DFT results

r2SCAN on HSE06 geometries run on diamond cubic Si, substitutional boron dopant complexed with a chromium interstitial defect, charge 0, spin 5/2, about C3v symmetry, nucleus: Si with 4 Si at 2.35 to 2.36 Å, 4.61 Å from the atom with the most spin, mean of 3 alike (remark: the isotropic part lacks core polarization) finished: A_iso(²⁹Si) = -3.83 MHz, ²⁹Si dipolar hyperfine coupling T (A∥ = a_iso + 2T) = -0.20 MHz